| Crystal | System | Functional | Remark | Result |
|---|---|---|---|---|
| glassy MgSiO₃ | reaction Mg-O + NH3 → Mg-NH2 + H-O of one molecule with one Mg-O bond, attack at Mg in 5-fold O coordination, breaking a typical 2.09 Å bond to O, which has 1 Si and 3 Mg nearest neighbors and bond angles of 91°, 95° and 104° with that bond | r2SCAN+rVV10 | a learned potential made the glass; other bonds change too | zero-point correction to the energy of the molecule beside the bond before it reacts (relative to the free gas and the empty glass) 0.17 eV; zero-point correction to the reaction energy (from the free gas and the empty glass) 0.12 eV |
| reaction SiH(SiH₃)₂-SiH₃ + HF (Si-Si cleavage, aqueous, Si cluster model) | extra explicit waters: 4, etchant: 1 M, mechanism: associative | ωB97M-V/SMD//B3LYP-D4 | this method missed its lab check; the change with temperature is unreliable | Gibbs energy barrier at 80 °C (largest rise from the reactants or any minimum reached first) 128.8 kJ/mol; log10 of the Eyring rate per bond in s⁻¹ (80 °C, 1 mol/L of etchant) -6.2 |